Simulation summary

When Hf₃Ni₂Si₃ (Cmcm) is calculated with DFT-PBE, the magnetization M is 0.00 μB/atom.